Compound  Space group  Method  Result
Na2SrPuSe4  P2/m, #10  r2SCAN+rVV10  Pu-site μ_spin magnitude (incl. SOC) 3.99 Bohr magnetons
Ce2AtBr5  Pm  r2SCAN+U  Ce-site μ_spin magnitude (incl. SOC) 0.99 Bohr magnetons; total spin moment (SOC included) 1.99 μB per formula unit
Ac6ReO12  R-3, #148  DFT-r2SCAN  Re-site μ_spin magnitude (incl. SOC) 0.41 Bohr magnetons; total spin moment (SOC included) 0.88 μB per formula unit
Na4La3NpTe8  R-3m  r2SCAN+rVV10  Np-site μ_spin magnitude (incl. SOC) 3.71 Bohr magnetons; total spin moment (SOC included) 3.88 μB per formula unit